DFT results

- double perovskite Ca2CrSbO6, (010) face, terminated by 2 O over Ca: r²SCAN+U filled surface states above valence top 0.73 eV, empty surface states below conduction bottom 0.49 eV, tensile surface stress averaged over directions 0.4 N/m
- Mg2Mn(PO4)2 [P2_1/c], (011) face, terminated by O over Mg, O, P and O: r²SCAN+U filled surface states above valence top 0.38 eV, tensile surface stress averaged over directions 0.4 N/m
- C8H8Cu2N8 [P2_1/c], (011) face, terminated by N over N2H: r²SCAN+rVV10 filled surface states above valence top 0.29 eV, tensile surface stress averaged over directions -0.2 N/m
- BiTa3O9 [P2_1/m], (10-2) face, terminated by 2 O over 2 O and O: r²SCAN filled surface states above valence top 0.48 eV, tensile surface stress averaged over directions 0.7 N/m
- ZnGaON [Pca2_1], (100) face, terminated by ZnGaON over ZnGaON: r²SCAN filled surface states above valence top 0.24 eV, tensile surface stress averaged over directions -1.4 N/m
- CsCl-type BaSe, (110) face, terminated by BaSe over BaSe: r²SCAN+rVV10 filled surface states above valence top 0.43 eV, tensile surface stress averaged over directions 0.9 N/m
- M'-LuTaO4 [P2/c], (10-1) surface, ending in O over LuTaO2: r²SCAN filled surface states above valence top 0.72 eV, tensile surface stress averaged over directions 2.4 N/m
- Na3SbO4 [P2/c], (010) face, terminated by Na over Na and 2 O: r²SCAN filled surface states above valence top 0.39 eV, tensile surface stress averaged over directions 0.1 N/m
- FeF3 [Pm-3m], (100) surface, ending in half a plane of F over FeF2: r²SCAN+U filled surface states above valence top 1.22 eV, empty surface states below conduction bottom 0.16 eV, tensile surface stress averaged over directions 0.5 N/m
- marcasite-type FeP2 [Pnnm], (010) surface, ending in P over Fe: r²SCAN filled surface states above valence top 0.49 eV, tensile surface stress averaged over directions 1.4 N/m
- Co2V2O5(SeO3)2 [P21/m], (102) surface, ending in O over O, 3 O, O4Se, Co2V2O2 and Se: r²SCAN+U filled surface states above valence top 0.17 eV, empty surface states below conduction bottom 0.12 eV, tensile surface stress averaged over directions 0.5 N/m
- Pr6N3S4Br [Pnma], (102) face, terminated by S over 2 Pr: r²SCAN (remark: 4f levels left out) filled surface states above valence top 0.65 eV, empty surface states below conduction bottom 0.68 eV, tensile surface stress averaged over directions 0.6 N/m